First-principles data

DFT (r2SCAN) run on amorphous Ga2O3, H atom (neighbours Ga at 1.56 Å (which has 3 O); nearest O at 2.79 and 2.85 Å) at an O vacancy holding one H (charge 0; as H on metal; the missing O was bonded to 3 Ga; nearest metals Ga at 1.9 Å, Ga at 2.1 Å, Ga at 2.3 Å, Ga at 3.1 Å and Ga at 3.1 Å) (remark: not checked against measurements; a learned potential made the glass; this form is never the stable one in HSE06) finished: isotropic part of the ¹H hyperfine tensor = 13.5 MHz, ¹H hyperfine coupling tensor principal component (smallest in magnitude) = 6.0 MHz, ¹H A-tensor principal value (middle by absolute value) = 7.1 MHz, largest-magnitude principal value of the ¹H hyperfine tensor = 27.4 MHz
HSE06 on r2SCAN geometries run on a-InGaZnO4 model prepared by cooling at 3 K/ps, H that isn't a hydroxyl's at an O vacancy holding one H (charge 0; with one electron trapped on metals) (remark: not checked against measurements; a learned potential made the glass; such forms are almost never the stable ones; most sites may ionize in a larger cell; some sites aren't minima in HSE06; some sites have a separate and much higher structure than the next lower charge's) finished: mean ¹H A_iso over 13 sites = 72 MHz, isotropic part of the hydrogen-1 hyperfine tensor (lowest of 13 sites) = 5.0 MHz, isotropic part of the ¹H hyperfine tensor (highest value among 13 sites) = 184 MHz, 1σ spread in A_iso(¹H) across 13 sites = 59 MHz, isotropic ¹H hyperfine coupling, mean over the 3 sites where it's bonded to 1 In and 1 Ga = 52 MHz, isotropic ¹H hyperfine coupling, mean over the 3 sites where it's bonded to 1 In and 1 Zn = 95 MHz
LAK on r2SCAN geometries run on amorphous GaZnO_x (Ga/Zn = 1/1), H atom (neighbours Ga at 1.66 Å (which has 3 O), Ga at 1.83 Å (3 O); nearest O at 2.61 and 2.65 Å) at an O vacancy holding one H (charge 0; as H on metal; the missing O was bonded to 3 Ga; nearest metals Ga at 1.6 Å, Ga at 2.0 Å, Ga at 2.1 Å, Zn at 3.2 Å and Zn at 3.3 Å) (remark: not checked against measurements; a learned potential made the glass; it may ionize in a larger cell; this form is never the stable one in HSE06) finished: isotropic part of the ¹H hyperfine tensor = 103 MHz, ¹H hyperfine coupling tensor principal component (smallest in magnitude) = 89.0 MHz, ¹H A-tensor principal value (middle by absolute value) = 91.0 MHz, largest-magnitude principal value of the ¹H hyperfine tensor = 129 MHz
HSE06 on r2SCAN geometries run on amorphous InZnO_x (In/Zn = 2/1), H atom (neighbours In at 1.82 Å (which has 4 O), In at 2.01 Å (5 O); nearest O at 2.74 and 2.82 Å) at an O vacancy holding one H (charge 0; as H on metal; the missing O was bonded to 3 In; nearest metals In at 2.1 Å, In at 2.2 Å, In at 2.8 Å, In at 2.9 Å and In at 3.5 Å) (remark: not checked against measurements; a learned potential made the glass; the structure isn't a minimum in HSE06; this form is never the stable one in HSE06) finished: isotropic part of the ¹H hyperfine tensor = 25.9 MHz, ¹H hyperfine coupling tensor principal component (smallest in magnitude) = 22.8 MHz, ¹H A-tensor principal value (middle by absolute value) = 23.3 MHz, largest-magnitude principal value of the ¹H hyperfine tensor = 31.6 MHz
HSE06 on r2SCAN geometries run on amorphous In-Ga-Zn oxide (In:Ga:Zn = 3:2:1), H atom (neighbours Zn at 1.74 Å (which has 4 O), In at 1.94 Å (4 O); nearest O at 2.72 and 2.81 Å) at an O vacancy holding one H (charge 0; as H on metal; the missing O was bonded to 2 In, 1 Ga and 1 Zn; nearest metals Zn at 1.9 Å, Ga at 2.0 Å, In at 2.5 Å, In at 3.0 Å and In at 3.6 Å) (remark: not checked against measurements; a learned potential made the glass; it may ionize in a larger cell; this form is never the stable one in HSE06) finished: isotropic part of the ¹H hyperfine tensor = 77 MHz, ¹H hyperfine coupling tensor principal component (smallest in magnitude) = 71.0 MHz, ¹H A-tensor principal value (middle by absolute value) = 73.0 MHz, largest-magnitude principal value of the ¹H hyperfine tensor = 86.0 MHz